Calculated properties

We ran PBEsol on monoclinic Br3Cl3Na2Te (Cm) and found that its volume is 30 Å3/atom.

We ran r²SCAN on orthorhombic Cu3Rh (Immm) and found that its volume is 12 Å3/atom.

When trigonal Cd2HgS4Zn (P3m1) is calculated with HISS, the volume is 24 Å3/atom.

When Ti2As (P-62m) is calculated with r²SCAN, the volume is 16 Å3/atom.

When tetragonal GeSe4Sn (P-42c) is calculated with r²SCAN, the volume is 30 Å3/atom.

When rhombohedral N2O2Pt (R-3m) (+1.5% biaxial strain in the (0001) plane) is calculated with BEEF-vdW, the volume is 15 Å3/atom.

We ran r²SCAN on rhombohedral As2Ga4NP (R3m) and found that its volume is 19 Å3/atom.

We ran PET-OMAD-S (machine-learned potential) on Sr2RuGa (R3m) and found that its volume is 32 Å3/atom.